gaseous BBr2(PMe3), name: dibromo(trimethylphosphine)boron / ωB97M-V//ωB97X-D3(BJ) (remark: not checked against measurements) / adiabatic electron affinity EA_ad: 0.46 eV